Calculated properties

- Ag2MoO2F4 in C2/m: r2SCAN+rVV10 conduction-band effective mass along b 2.4 m0, effective mass mn* for electrons 26° away from [101̄] 20 m0, effective mass mn* for electrons 13° away from [101] 25 m0
- K₂PtCl₄F₂ in #139: r²SCAN in-plane electron effective mass m*ab 0.65 m0, electron mass parallel to the c-axis 8.7 m0
- InZrF₅ in #14: r²SCAN conduction-band effective mass along b 1.5 m0, electron m* at 5° relative to the c axis 2.5 m0, electron effective mass at 5° from the normal to the bc plane 14 m0
- Cs₂NaAs₇ in #14: r2SCAN+rVV10 effective mass mn* for electrons 20° away from [101] 0.73 m0, conduction-band effective mass along b 0.92 m0, effective mass mn* for electrons 12° away from [101̄] 2.4 m0
- Ba₃MnO₅ in #140: r2SCAN+U electron mass parallel to the c-axis 39 m0
- AcSeS in #14: r2SCAN+rVV10 conduction-band effective mass along b 0.34 m0, electron m* at 2° relative to the c axis 0.35 m0, electron effective mass at 2° from the normal to the bc plane 0.51 m0
- ErBe₃P₃ in #148: r²SCAN in-plane electron effective mass m*ab 0.34 m0, electron mass parallel to the c-axis 1.1 m0
- FeAl₂F₉ in #164: r2SCAN+U in-plane electron effective mass m*ab 27 m0
- TaSb3O8 in P1: r²SCAN conduction-band effective mass along b 0.58 m0, me*[100] 0.90 m0
- C11H5N3O4 in P-1: r2SCAN+rVV10 electron m* at 4° relative to the c axis 2.9 m0, effective mass of electrons (4° from the normal to the a–c plane) 10 m0, electron effective mass at 10° from the normal to the bc plane 26 m0
- BaYCuCoO₅ in #129: r2SCAN+U in-plane electron effective mass m*ab 0.66 m0
- C₃H₁₀Cl₅Hg₂N in #2: r2SCAN+rVV10 effective mass mn* for electrons 21° away from [111] 0.82 m0, effective mass mn* for electrons 15° away from [101̄] 0.91 m0, effective mass mn* for electrons 8° away from [11̄1] 0.97 m0
- Cs₂RaBr₄ in #122: r2SCAN+rVV10 in-plane electron effective mass m*ab 0.34 m0, electron mass parallel to the c-axis 0.31 m0
- Na2SrPaS4 in I-4m2: r2SCAN+rVV10 in-plane electron effective mass m*ab 0.60 m0, electron mass parallel to the c-axis 2.9 m0
- PN₂H (phospham) in #13: r²SCAN electron effective mass at 11° from the normal to the bc plane 0.72 m0, conduction-band effective mass along b 1.2 m0, electron m* at 11° relative to the c axis 5.8 m0
- Pr₄SmN₅ in #79: r²SCAN in-plane electron effective mass m*ab 0.079 m0, electron mass parallel to the c-axis 1.4 m0
- Cs₂SrU₂O₇ in #139: r2SCAN+U in-plane electron effective mass m*ab 3.2 m0
- perovskite YTiO3 in Pnma: r2SCAN+U electron mass parallel to the c-axis 2.0 m0, me*[100] 3.6 m0, conduction-band effective mass along b 4.9 m0
- TiP₂H₈Br₆ in #164: r2SCAN+rVV10 in-plane electron effective mass m*ab 3.9 m0, electron mass parallel to the c-axis 11 m0
- Cs₃Tl(SeO₄)₂ in #164: r²SCAN in-plane electron effective mass m*ab 0.47 m0, electron mass parallel to the c-axis 1.1 m0
- KC4O2F2 in P2/c: r²SCAN electron m* at 2° relative to the c axis 0.96 m0, electron effective mass at 2° from the normal to the bc plane 1.2 m0
- Li₂CeNdO₂Te₂ in #99: r²SCAN in-plane electron effective mass m*ab 6.2 m0, electron mass parallel to the c-axis 3.3 m0
- C₄H₄BrKN₂O₃ in #14: r2SCAN+rVV10 electron m* at 7° relative to the a axis 3.4 m0, electron effective mass perpendicular to that direction 16 m0
- ErP₅O₁₄ (erbium pentaphosphate) in #15: r²SCAN electron m* at 3° relative to the c axis 0.60 m0, electron effective mass perpendicular to that direction 0.53 m0